## PtIr$_{2}$Mn$_{5}$Te$_{2}$ in P4/nmm, #129, transition: Néel
PBE force theorem results
Curie-Weiss temperature Θ$_{CW}$ from force-theorem exchange parameters: -1382 K
magnon bandwidth from the magnetic force theorem: 198 meV
speed of spin waves within the force-theorem approach: 34.5 km/s